A (11-20)-oriented surface of Nb3CN2 in P-6m2 (9.0 Å thick film) was studied in SevenNet-l3i5 (machine-learned potential), where its surface energy equals 2.53 J/m2. Within r²SCAN, neutral Ge_i in ordered Ge0.25Si0.75 in R3 (24-site supercell, μ_Si at the Si-rich limit) (remark: doubtful: it includes the strain energy of another functional's geometry) is found to have a formation energy of 3.58 eV. Within GGA-PBE, a (001)-oriented surface of germanium-I (H-terminated 10.1 Å slab) is found to have a surface energy relative to the bulk and H2 molecules of 0.567 J/m². Within GGA-PBE, Cu2LaGe2 in I4/mmm is found to have a density of states within about 0.4 eV of the Fermi level of 0.278 states/eV per atom.